Computed values

r²SCAN predicts that F3FrTl [Fm-3m] has a NN Tl–F separation of 2.18 angstrom and a NN Fr–F separation of 3.41 angstrom.

r2SCAN+rVV10 gives Ba2ScBi2 [Ibam] a NN Sc–Bi separation of 2.96 angstrom and a NN Ba–Bi separation of 3.55 angstrom.

r²SCAN predicts that Bi4Ni3 [C2/m] has a NN Ni–Bi separation of 2.64 angstrom and a shortest Ni–Ni distance of 2.65 angstrom.

r2SCAN+rVV10 gives HISeU [R3m] a NN U–H separation of 2.27 angstrom, a NN U–Se separation of 2.84 angstrom and a NN H–I separation of 3.06 angstrom.

r²SCAN gives Co3Ga2Tb [P6/mmm] a shortest Co–Co distance of 2.40 angstrom, a NN Co–Ga separation of 2.46 angstrom and a NN Tb–Co separation of 2.81 angstrom.

r2SCAN+U predicts that Ca2O4Pu [Pbam] has a NN Pu–O separation of 2.19 angstrom and a NN Ca–O separation of 2.31 angstrom.

r²SCAN gives Fe6ScZn6 [Immm] a shortest Fe–Fe distance of 2.43 angstrom, a NN Fe–Zn separation of 2.50 angstrom, a shortest Zn–Zn distance of 2.60 angstrom and a NN Sc–Zn separation of 2.91 angstrom.

r²SCAN gives Rb2TiSi6O15 [Cc] a NN Si–O separation of 1.59 angstrom, a NN Ti–O separation of 1.93 angstrom and a NN Rb–O separation of 2.93 angstrom.

r²SCAN gives CLa4OS2 [P2/m] a NN La–C separation of 2.65 angstrom, a NN La–O separation of 2.68 angstrom and a NN La–S separation of 2.94 angstrom.

r²SCAN predicts that Lu4O4Se3 [Amm2] has a NN Lu–O separation of 2.16 angstrom and a shortest Se–Se distance of 2.44 angstrom.

r²SCAN predicts that La2Zn17 [R-3m] has a shortest Zn–Zn distance of 2.58 angstrom and a NN La–Zn separation of 3.15 angstrom.

r2SCAN+rVV10 predicts that Cl2NpSe2 [C2/m] has a shortest Se–Se distance of 2.32 angstrom and a NN Np–Cl separation of 2.71 angstrom.

r²SCAN predicts that LaPd3Sc2 [P4/mmm] has a NN Sc–Pd separation of 2.78 angstrom and a NN La–Pd separation of 3.24 angstrom.

r²SCAN gives Co6Ge2Si [Amm2] a NN Co–Si separation of 2.29 angstrom, a NN Co–Ge separation of 2.38 angstrom and a shortest Co–Co distance of 2.48 angstrom.

r2SCAN+rVV10 gives Ba2Br5K [Immm] a NN Ba–Br separation of 3.06 angstrom and a NN K–Br separation of 3.82 angstrom.

r2SCAN+U gives F6GaPu [Fm-3m] a NN Ga–F separation of 1.89 angstrom and a NN Pu–F separation of 2.29 angstrom.